DFT results

formula; symmetry; functional; result
Sr2Ir(OH)8; P21/c, monoclinic; r²SCAN; "mean on site force constant (Sr) 114 N/m; mean on site force constant (Ir) 702 N/m; mean on site force constant (O) 366 N/m; mean on site force constant (H) 259 N/m"
NaVF4; P21/c; r2SCAN+U; "mean on site force constant (Na) 55 N/m; mean on site force constant (V) 410 N/m; mean on site force constant (F) 128 N/m"
Ag6SiO4(SO4); I41/amd; r²SCAN; "mean on site force constant (Ag) 90 N/m; mean on site force constant (Si) 625 N/m; mean on site force constant (S) 1121 N/m; mean on site force constant (O) 292 N/m"
SmEr3S6; P21/m; r²SCAN; "mean on site force constant (Sm) 115 N/m; mean on site force constant (Er) 142 N/m; mean on site force constant (S) 114 N/m"
Li2MnBr4; Cmmm; r2SCAN+U; "mean on site force constant (Li) 17 N/m; mean on site force constant (Mn) 76 N/m; mean on site force constant (Br) 52 N/m"
BaYF5 (barium yttrium fluoride); C2/c, monoclinic; r²SCAN; "mean on site force constant (Ba) 113 N/m; mean on site force constant (Y) 262 N/m; mean on site force constant (F) 88 N/m"
KBPO4F; Cc, monoclinic; r²SCAN; "mean on site force constant (K) 37 N/m; mean on site force constant (B) 527 N/m; mean on site force constant (P) 1060 N/m; mean on site force constant (O) 418 N/m; mean on site force constant (F) 206 N/m"
Y4GeTe4; C2/m, monoclinic; r2SCAN+rVV10; "mean on site force constant (Y) 104 N/m; mean on site force constant (Ge) 113 N/m; mean on site force constant (Te) 88 N/m"
Ba2Zn2Ga2Cr7Sn2O22; P-3m1; r2SCAN+U; "mean on site force constant (Ba) 81 N/m; mean on site force constant (Zn) 163 N/m; mean on site force constant (Ga) 365 N/m; mean on site force constant (Cr) 390 N/m; mean on site force constant (Sn) 376 N/m; mean on site force constant (O) 224 N/m"
Ba3CoNb2O9 (barium cobalt niobium oxide); P-3m1, trigonal; r2SCAN+U; "mean on site force constant (Ba) 109 N/m; mean on site force constant (Co) 144 N/m; mean on site force constant (Nb) 461 N/m; mean on site force constant (O) 171 N/m"
monoclinic Na3YCl6; P21/c; r2SCAN+rVV10; "mean on site force constant (Na) 30 N/m; mean on site force constant (Y) 175 N/m; mean on site force constant (Cl) 58 N/m"
Sr2CoN2 (strontium cobalt nitride); I4/mmm, tetragonal; r²SCAN; "mean on site force constant (Sr) 100 N/m; mean on site force constant (Co) 249 N/m; mean on site force constant (N) 167 N/m"